Task: estimate the transition-state theory on optB88-vdW//r2SCAN+rVV10 result for the reaction Ta(NtBu)(NMe2)3 → Ta(NtBu)(NMe2)2* + NMe2* (Ta(NtBu)(NMe2)3 = (tert-butylimido)tris(dimethylamido)tantalum) at a full inhibitor layer of butanethiol (bound by BuSH → C4H9* + S* + ½ H2; 2.7 per nm²), less one molecule per cell, on bare W(110) (1.48 nm² cell, gas at 10 Pa) (remark: not checked against measurements; a higher saddle may lie on the way; the inhibitors move aside, over an unknown barrier; the product can fall back, so it assumes a further step that takes 1 s; with estimated vibrations).
Answer: common logarithm of the net per-site reaction rate in s⁻¹ at 150 °C, competition from other reactions ignored -3.6, common logarithm of the net per-site reaction rate in s⁻¹ at 250 °C, competition from other reactions ignored -6.6 and common logarithm of the net per-site reaction rate in s⁻¹ at 350 °C, competition from other reactions ignored -8.6

Q: What does transition-state theory on ωB97M-V//r2SCAN+rVV10 give for the reaction O-[C5H13O2Si]* + MoO2Cl2 → O-MoO2Cl* + [C5H13O2Si]Cl at a full inhibitor layer of trimethoxy(propyl)silane (bound by Si(nPr)(OMe)3 + H* → SiC5H13O2* + CH4O; 0.7 per nm²) on methylated amorphous SiO₂ with 2.8 Si-CH₃/nm² and 1.4 OH/nm² (model of SiOCH) (1.45 nm² surface unit cell, gas-phase pressure of 10 Pa) (remark: not checked against measurements; one patch of a glass that a learned potential made; the slab may have a lower form; with estimated vibrations)?
A: The common logarithm of the net per-site reaction rate in s⁻¹ at 250 °C, competition from other reactions ignored is -8.4, the common logarithm of the net per-site reaction rate in s⁻¹ at 400 °C, competition from other reactions ignored is -6.6 and the common logarithm of the net per-site reaction rate in s⁻¹ at 550 °C, competition from other reactions ignored is -5.4.

Task: estimate the transition-state theory on r2SCAN+rVV10 result for the reaction [C5H7O2]* + Mo(MeCp)(CO)2(NO) → [C5H7O2]Mo(MeCp)(CO)(NO)* + CO (Mo(MeCp)(CO)2(NO) = dicarbonyl(methylcyclopentadienyl)(nitrosyl)molybdenum) at a full inhibitor layer of acetylacetone (enol) (bound by Hacac → C5H7O2* + ½ H2; 3.4 per nm²), less one molecule per cell, on clean TiN(100) surface (1.78 nm² surface unit cell, gas-phase pressure of 10 Pa) (remark: not checked against measurements; an unconfirmed saddle; other bonds change too; with estimated vibrations).
Answer: common logarithm of the net per-site reaction rate in s⁻¹ at 150 °C, competition from other reactions ignored -20.5, common logarithm of the net per-site reaction rate in s⁻¹ at 250 °C, competition from other reactions ignored -17.2 and common logarithm of the net per-site reaction rate in s⁻¹ at 350 °C, competition from other reactions ignored -14.9

Task: estimate the transition-state theory on optB88-vdW//r2SCAN+rVV10 result for the reaction [C5H7O2]* + Ru(tmm)(CO)3 → [C5H7O2]Ru(tmm)(CO)2* + CO (Ru(tmm)(CO)3 = tricarbonyl(trimethylenemethane)ruthenium) at a full inhibitor layer of acetylacetone (enol) (bound by Hacac + OH* → C5H7O2* + H2O; 3.1 per nm²) on a-Ta₂O₅ with an OH site density of 4.7 sites/nm² (1.27 nm² surface unit cell, gas-phase pressure of 10 Pa) (remark: not checked against measurements; an unconfirmed saddle; one patch of a glass that a learned potential made; the slab has a lower form; with estimated vibrations).
Answer: common logarithm of the net per-site reaction rate in s⁻¹ at 150 °C, competition from other reactions ignored -16.6, common logarithm of the net per-site reaction rate in s⁻¹ at 250 °C, competition from other reactions ignored -13.6 and common logarithm of the net per-site reaction rate in s⁻¹ at 350 °C, competition from other reactions ignored -11.5

Task: estimate the transition-state theory on HSE06-D3(BJ)//r2SCAN+rVV10 result for the reaction N-H* + Ru(tmm)(CO)3 → N-Ru(CO)3(tmm·H)* (Ru(tmm)(CO)3 = tricarbonyl(trimethylenemethane)ruthenium) on amorphous Si₃N₄ with surface densities of 4.3 NH₂ and 4.3 NH per nm² (1.16 nm² surface unit cell, gas-phase pressure of 10 Pa) (remark: r2SCAN+rVV10 missed its lab check on sticking probabilities; its edge-sharing tetrahedra may be unusually reactive; one patch of a glass that a learned potential made; the adsorbed and transition states count from slightly different forms of the surface; the product can fall back, so it assumes a further step that takes 1 s; the reference surface relaxed to a lower form; the saddle may be that of another motion; the slab has a lower form; with estimated vibrations).
Answer: common logarithm of the net per-site reaction rate in s⁻¹ at 150 °C, competition from other reactions ignored -8.6, common logarithm of the net per-site reaction rate in s⁻¹ at 250 °C, competition from other reactions ignored -9.6, common logarithm of the net per-site reaction rate in s⁻¹ at 350 °C, competition from other reactions ignored -10.2 and common logarithm of the net per-site reaction rate in s⁻¹ at 450 °C, competition from other reactions ignored -10.6

Task: estimate the transition-state theory on optB88-vdW//r2SCAN+rVV10 result for the reaction Mo(NtBu)2(NMe2)2 → Mo(NtBu)2(NMe2)* + NMe2* (with further changes of bonds; Mo(NtBu)2(NMe2)2 = bis(tert-butylimido)bis(dimethylamido)molybdenum) on Cu₂O(100) with 5.6 bridging OH/nm² (model of native copper oxide) (1.43 nm² surface unit cell, gas-phase pressure of 10 Pa) (remark: r2SCAN+rVV10 missed its lab check on sticking probabilities; a lower path may exist; other bonds change too; the product can fall back, so it assumes a further step that takes 1 s; with estimated vibrations).
Answer: common logarithm of the net per-site reaction rate in s⁻¹ at 150 °C, competition from other reactions ignored -3.0, common logarithm of the net per-site reaction rate in s⁻¹ at 250 °C, competition from other reactions ignored -3.6, common logarithm of the net per-site reaction rate in s⁻¹ at 350 °C, competition from other reactions ignored -4.3 and common logarithm of the net per-site reaction rate in s⁻¹ at 450 °C, competition from other reactions ignored -6.1

Q: What does transition-state theory on optB88-vdW//r2SCAN+rVV10 give for the reaction C2H3O2* + H2O → AcOH + OH* at a full inhibitor layer of acetic acid (bound by AcOH + OH* → C2H3O2* + H2O; 4.1 per nm²) on a-TiO₂ with an OH site density of 4.1 sites/nm² (1.46 nm² surface unit cell, gas-phase pressure of 10 Pa) (remark: r2SCAN+rVV10 missed its lab check on layers' densities and losses; includes a rearrangement of the surface; one patch of a glass that a learned potential made; the loss may only thin the layer)?
A: The common logarithm of the net per-site reaction rate in s⁻¹ at 150 °C, competition from other reactions ignored is -0.2, the common logarithm of the net per-site reaction rate in s⁻¹ at 250 °C, competition from other reactions ignored is 1.0, the common logarithm of the net per-site reaction rate in s⁻¹ at 350 °C, competition from other reactions ignored is 1.9 and the common logarithm of the net per-site reaction rate in s⁻¹ at 450 °C, competition from other reactions ignored is 2.5.

Q: What does transition-state theory on optB88-vdW//r2SCAN+rVV10 give for the reaction [C4H9O3P]H* + MoF6 → [C4H9O3P]MoF5* + HF at a full inhibitor layer of butylphosphonic acid (bound by BuPO3H2 + OH* → PC4H10O3* + H2O; 5.4 per nm²) on amorphous Al2O3 with 7.2 OH per nm² (1.11 nm² cell, gas at 10 Pa) (remark: not checked against measurements; one patch of a glass that a learned potential made; the reference layer relaxed to a lower form; the slab has a lower form; with estimated vibrations)?
A: The common logarithm of the net per-site reaction rate in s⁻¹ at 250 °C, competition from other reactions ignored is -11.1, the common logarithm of the net per-site reaction rate in s⁻¹ at 400 °C, competition from other reactions ignored is -8.7 and the common logarithm of the net per-site reaction rate in s⁻¹ at 550 °C, competition from other reactions ignored is -7.1.